Simulation summary

gas-phase electron-impact dissociative ionization e + SnH2(PH3) → SnH(PH3)⁺ + H + 2e
functional: B2GP-PLYP-D3(BJ)//ωB97X-D3(BJ)
remark: not checked against measurements
0 K thermochemical threshold energy: 8.93 eV

gas-phase dissociative ionization e⁻ + SiHMeCl2 → SiHCl2 + CH3⁺ + 2 e⁻
functional: PBE0-D3(BJ)//ωB97X-D3(BJ)
remark: not checked against measurements
0 K thermochemical threshold energy: 13.80 eV

gas-phase dissociative electron attachment e⁻ + VMe → V⁻ + CH3
functional: r2SCAN-D4//ωB97X-D3(BJ)
remark: not checked against measurements
0 K thermochemical threshold energy: 1.82 eV

dissociative (e,2e) reaction of gas-phase TaF3 leading to neutral TaF2 and the F⁺ ion
functional: ωB97M-V//ωB97X-D3(BJ)
remark: not checked against measurements; a ground state's spin is unsure
0 K thermochemical threshold energy: 24.13 eV

gas-phase ion-pair formation e⁻ + SiMeCl → SiCl⁺ + CH3⁻ + e⁻
functional: B2GP-PLYP-D3(BJ)//ωB97X-D3(BJ)
remark: not checked against measurements
0 K thermochemical threshold energy: 10.36 eV

the gas-phase dissociative ionization e⁻ + SiHF2Cl → SiHFCl + F⁺ + 2 e⁻
functional: r2SCAN-D4//ωB97X-D3(BJ)
remark: not checked against measurements
0 K thermochemical threshold energy: 24.18 eV

gas-phase dissociative electron attachment e⁻ + ZrCl3(OEt) → ZrCl2(OEt) + Cl⁻
functional: ωB97M-V//ωB97X-D3(BJ)
remark: not checked against measurements
0 K thermochemical threshold energy: 1.40 eV

gas-phase Mg(NCO)⁺ production via e⁻ + Mg(NCO)2 → Mg(NCO)⁺ + NCO + 2e⁻
functional: B2GP-PLYP-D3(BJ)//ωB97X-D3(BJ)
remark: not checked against measurements
0 K thermochemical threshold energy: 12.64 eV

the gas-phase dissociative ionization e⁻ + W(CO)2(NO) → W(CO)(NO)⁺ + CO + 2 e⁻
functional: PBE0-D3(BJ)//ωB97X-D3(BJ)
remark: not checked against measurements; a ground state's spin is unsure
0 K thermochemical threshold energy: 9.59 eV

gas-phase dissociative ionization e⁻ + MeN=CH2 → CH2NCH2 + H⁺ + 2 e⁻, parent molecule: N-methylmethanimine
functional: PBE0-D3(BJ)//ωB97X-D3(BJ)
0 K thermochemical threshold energy: 17.17 eV

NbCl5⁻ + H2O channel of dissociative attachment to NbCl5(OH2) in the gas phase
functional: B2GP-PLYP-D3(BJ)//ωB97X-D3(BJ)
remark: not checked against measurements
0 K thermochemical threshold energy: -2.44 eV

the gas-phase dissociative ionization e⁻ + ClNO → NCl + O⁺ + 2 e⁻
functional: B2GP-PLYP-D3(BJ)//ωB97X-D3(BJ)
remark: not checked against measurements
0 K thermochemical threshold energy: 18.84 eV

dissociative electron attachment to gas-phase SiCl2(NH2) yielding Cl⁻ and SiCl(NH2)
functional: B2GP-PLYP-D3(BJ)//ωB97X-D3(BJ)
remark: not checked against measurements
0 K thermochemical threshold energy: -0.81 eV

the gas-phase dissociative electron attachment e⁻ + SiI(OMe) → SiI⁻ + OCH3
functional: PBE0-D3(BJ)//ωB97X-D3(BJ)
remark: not checked against measurements
0 K thermochemical threshold energy: 2.86 eV

dissociative electron attachment to gas-phase MoCl4I yielding I⁻ and MoCl4
functional: B2GP-PLYP-D3(BJ)//ωB97X-D3(BJ)
remark: not checked against measurements
0 K thermochemical threshold energy: -1.93 eV

gas-phase dissociative ionization e⁻ + Hf(OMe)4(NCMe) → Hf(OMe)3(NCMe)⁺ + OCH3 + 2 e⁻, NCMe: acetonitrile
functional: B2GP-PLYP-D3(BJ)//ωB97X-D3(BJ)
remark: not checked against measurements
0 K thermochemical threshold energy: 8.86 eV

dissociative electron attachment to gas-phase CHF2I yielding I⁻ and CHF2
functional: B2GP-PLYP-D3(BJ)//ωB97X-D3(BJ)
remark: not checked against measurements
0 K thermochemical threshold energy: -0.78 eV

dissociative electron capture by gaseous GaI2 to give GaI⁻ and atomic iodine
functional: r2SCAN-D4//ωB97X-D3(BJ)
remark: not checked against measurements
0 K thermochemical threshold energy: 0.67 eV

gas-phase ion-pair formation e⁻ + GeCl4(NMe3) → GeCl4⁻ + NMe3⁺ + e⁻
functional: PBE0-D3(BJ)//ωB97X-D3(BJ)
remark: not checked against measurements
0 K thermochemical threshold energy: 5.82 eV

gas-phase ion-pair formation e⁻ + EtSH → CH2SH⁺ + CH3⁻ + e⁻, parent molecule: ethanethiol
functional: B2GP-PLYP-D3(BJ)//ωB97X-D3(BJ)
remark: not checked against measurements
0 K thermochemical threshold energy: 11.02 eV

gas-phase dissociative ionization e⁻ + AsH2(NEt2) → AsH(NEt2)⁺ + H + 2 e⁻
functional: PBE0-D3(BJ)//ωB97X-D3(BJ)
remark: not checked against measurements
0 K thermochemical threshold energy: 9.31 eV

gas-phase dissociative electron attachment e⁻ + CoCp(C2H4) → Co(C2H4) + Cp⁻
functional: B2GP-PLYP-D3(BJ)//ωB97X-D3(BJ)
remark: not checked against measurements; spin-contaminated; a ground state's spin is unsure
0 K thermochemical threshold energy: 2.37 eV

Mo(CO)2⁻ + NO channel of dissociative attachment to Mo(CO)2(NO) in the gas phase
functional: PBE0-D3(BJ)//ωB97X-D3(BJ)
remark: not checked against measurements
0 K thermochemical threshold energy: 1.56 eV

gas-phase dissociative electron attachment e⁻ + NHtBu → tBu⁻ + NH, parent molecule: tert-butylaminyl radical
functional: CCSD(T)//ωB97X-D3(BJ)
remark: not checked against measurements
0 K thermochemical threshold energy: 3.31 eV